La12Ru36Si23C in P-6m2 | r2SCAN meta-GGA | E_form -0.7 eV atom⁻¹
Cs2TeSe2 in Cmc21 | r2SCAN+rVV10 | E_form -1.0 eV atom⁻¹
Be2Ir3Si in P-3m1, No. 164 | r2SCAN meta-GGA | E_form -0.8 eV atom⁻¹
AlSc3O6 in R-3, No. 148 | r2SCAN meta-GGA | E_form -3.7 eV atom⁻¹
Nb3Ti5B8C4 in R3m, No. 160, spin polarization neglected | r2SCAN meta-GGA | E_form -1.0 eV atom⁻¹
Ta2CoTe6 in C2/m, No. 12 | r2SCAN+rVV10 | E_form -0.3 eV atom⁻¹
Ta4TiC5 in R-3m, No. 166 | r2SCAN meta-GGA | E_form -0.8 eV atom⁻¹
LiAu3 in Pm-3m | r2SCAN meta-GGA | E_form -0.4 eV atom⁻¹
Sc2CaO4 in Cmcm, No. 63 | r2SCAN meta-GGA | E_form -3.7 eV atom⁻¹
Co3Zr2ScSb3 in Imm2, No. 44 | r2SCAN meta-GGA | E_form -0.7 eV atom⁻¹
N3H12NaSn4F12 in P1, No. 1 | r2SCAN meta-GGA | E_form -1.6 eV atom⁻¹
Ge31ReTe8Se24 in R3m, No. 160 | r2SCAN+rVV10 | E_form -0.1 eV atom⁻¹